DFT results

Formula & System & Method & Remark & Result \\
\hline
low-density a-InGaZnO$_{4}$ (ρ = 4.75 g/cm³) & O atom (bonded to 2 In and 1 Ga; 2.82 Å from the defect) at an O vacancy holding one H (charge -1; as H on metal; the missing O was bonded to 2 In and 1 Ga; nearest metals Ga at 1.6 Å, In at 2.3 Å, Ga at 3.3 Å, In at 3.6 Å and In at 3.7 Å) & HSE06 on r2SCAN geometries & such values missed their lab check; a learned potential made the glass; metals trap two of the electrons, and in HSE06 such forms are almost never as stable as charge +1 & ¹⁷O C_Q 5.41 MHz \\
cluster of 2 ruthenium atoms on the (101) face of α-cristobalite SiO$_{2}$ bearing 4.9 silicon-bound CH$_{3}$ groups per square nanometer & lowest form found, unreacted with the surface & r2SCAN+rVV10 & this method missed its lab check; may include a change of the surface itself; rests on an intact structure that is metastable against reacting with the surface & cluster binding energy per atom vs. separated adatoms on the surface (positive = bound) 0.99 eV; E_(N−1) + E$_{1}$ − E$_{N}$ (adsorbed clusters and isolated adatom) 1.98 eV; energy per atom relative to the bulk metal 4.88 eV; per-atom atomisation energy of the adsorbed cluster into gas-phase atoms, leaving the clean slab 1.79 eV \\